PBE0 predicts that ordered BaSe0.75S1.25 (space group P1) (remark: doubtful: it includes the strain energy of another functional's geometry) has an excess enthalpy over a mechanical mixture of C2/c BaSe2 and C2/c BaS2 of 16.30 meV per atom.